At the ωB97X-D3(BJ) level, the reactant complex of the gas-phase ligand exchange Cu(dmap)2 + Zn(C2H5)2 → Cu(C2H5)(dmap) + Zn(C2H5)(dmap) (doublet; dmap: 1-dimethylamino-2-propoxide) shows a S − ΣS(free reactants) at 298 K, 1 bar of -203.2 J/(mol K), a net Hirshfeld charge on the first reactant moiety of 0.22 e and a total spin population on the atoms of the first reactant of 1.00.